| formula | space group | theory | valence-band spin splitting Δv [meV] | spin-splitting parameter α of the valence band [eV Å] | spin splitting of the conduction band [meV] | k-linear conduction-band spin-splitting coefficient [eV Å] |
|---|---|---|---|---|---|---|
| As2 Ca1 Cs2 Zn1 | Ibam | r2SCAN+SOC | 0.00 | 0.00 | 0.00 | 0.00 |
| La1 O8 Rb1 Te2 | C2/c | r2SCAN+SOC | 0.00 | 0.00 | 0.00 | 0.00 |